Compound & Space group & Functional & Remark & Formation energy [eV/atom] \\
\hline
orthorhombic TiVSi2 & Pmc21 & DFT-r2SCAN & - & -0.59 \\
orthorhombic NbRu & Pmmn & DFT-HSE06 & doubtful: it includes the strain energy of another functional's geometry & 0.04 \\
monoclinic Al2In2N2PAs & Cm & DFT (LDA) & doubtful: it includes the strain energy of another functional's geometry & -0.44 \\
rhombohedral Cd2Zn5Se7 & R3m & PET-MAD-S 1.6 (machine-learned potential) & - & -0.82 \\
HfZrW4 & F-43m & DFT-HSE06 & - & -0.15 \\
monoclinic ordered Ga0.25Sc0.5Al0.25N & Cm & MACE-MPA-0 (machine-learned potential) & - & -1.23 \\
monoclinic CaCdH2O2F2 & Pm & r2SCAN+D3(BJ) & - & -2.29 \\
rhombohedral ordered Mg0.2Zn0.8S0.8Te0.2 & R3m & DFT-HSE06 & - & -0.97 \\
orthorhombic LaIrC2 & Cmcm & DFT-PBEsol & - & -0.34 \\
rhombohedral HfV2C2 & R-3m & optB88-vdW & - & -0.69 \\
orthorhombic VBiTe & Pmn21 & r2SCAN+rVV10 & not the ground state & -0.23 \\
tetragonal ZnAlBO4 & I-4 & DFT-r2SCAN & - & -2.58 \\